cubic antiperovskite Ca3GeO (Pm-3m), (210) surface, ending in half a plane of CaGe over Ca2O, from the bulk band edges / r²SCAN / CBM depth below vacuum: 2.41 eV